First-principles data

PBEsol on rescaled r2SCAN geometries predicts that a freestanding 1.39-nm-thick (110)-oriented thin film of copper in Fm3̄m (11 ML, T = 300 K, I ∥ [001]) (remark: not checked against measurements) has a G_ball/W (ΔEF = -0.2 eV) of 17.5 G₀/nm, a G_ball/W (ΔEF = -0.1 eV) of 17.5 G₀/nm, a G_ball/W (ΔEF = +0.1 eV) of 17.6 G₀/nm and a G_ball/W (ΔEF = +0.2 eV) of 18.0 G₀/nm.
r²SCAN predicts that an unsupported Ø 0.64 nm nanowire with [100] axial orientation, made of rhodium in Fm3̄m (periodic cell containing 9 atoms) (remark: magnetic here, unlike the bulk, perhaps spuriously; functionals differ widely on its moments) has a largest local magnetic moment on any atom of 1.20 Bohr magnetons, an algebraically smallest magnetic moment on any atom (largest moment defined as positive) of 0.96 Bohr magnetons and a net total of the atom-resolved magnetic moments (9-atom cell) of 9.66 Bohr magnetons.
r2SCAN+rVV10 gives the reaction Zr-O + H2O → Zr-OH + H-O of one molecule with one Zr-O bond in amorphous phase of Zr₂Al₂O₇ (product structure, from one representative bond of length 2.06 Å between the attacked Zr (bound to 8 O) and the departing O (bound to 3 Zr, at 111° and 121° to the bond)) (remark: a learned potential made the glass; other bonds change too; the attacked bond doesn't fully break) a net atomic charge on the attacked Zr (Bader) of 2.68 e, a Bader charge on the leaving O atom of -1.33 e, a Bader charge on the O atom of the molecule of -1.37 e and an AIM charge on the hydrogen atom being transferred of 0.61 e.
ωB97M-V//ωB97X-D3(BJ) predicts that the gas-phase dissociative electron attachment e⁻ + SiHMe(OEt) → SiHMe + OEt⁻ (remark: not checked against measurements) has a thermodynamic threshold energy at 0 K of 2.03 eV.